rev-vdW-DF2 gives Ni2SnTe2 (P63/mmc) an E_form of -0.3 eV/atom. DFT (r2SCAN) predicts that Co substituting for Ir in IrO2 (P42/mnm) (12.5% Co) has a lattice constant a of 4.466 Å, a cell parameter along the c axis of 3.121 Å, an average distance from the dopant site to its 6 nearest neighbors of 1.921 Å and a per-atom volume change ΔV/V0 of -2.218 %. mTASK gives In2Ga2SSe3 (Pm) a harmonic average of the effective mass of holes over crystal directions of 0.499 m₀. EAM (force field) predicts that a Cu4Al(010) slab (P21/m) (slab thickness = 8.3 Å) has a specific surface energy of 1.2 J m⁻². hybrid DFT (HSE06) predicts that Sc2PBi (P63/mmc) has a calculated energy band gap of 0.0 eV. r²SCAN+rVV10 predicts that a TiCoNiZn(100) slab (I-4m2) (slab thickness = 3.8 Å) has an E_vac − EF of 4.3 eV. hybrid DFT (HSE06) gives RuPd2Ni3GeSi2 (Amm2) a calculated energy band gap of 0.0 eV. DFT-PBEsol gives Ge_P in lacroixite (NaAlPO4F) (substituted fraction x = 1/4) a total spin moment per cell of 0.997 μB and a largest local spin magnetic moment μ_spin of 0.218 μB.